{"formula": "Cu2InGaSe4", "sg": "I-42m", "xc": "SevenNet-l3i5 (machine-learned potential)", "volume per atom [Å³ per atom]": 24}
{"formula": "In2CaSi2", "sg": "#99", "xc": "PBE+D4", "volume per atom [Å³ per atom]": 27}